compound; symmetry; method; density [g/cm³]; mean distance to the nearest neighbour [Å]; lattice constant a [Å]; lattice constant c [Å]; mean distance from Ga to its nearest neighbour [Å]; mean distance from Al to its nearest neighbour [Å]
AlGa3S4F4; P3m1; HSE06+D3; 3.138; 1.916; 7.263; 5.101; 1.761; 1.650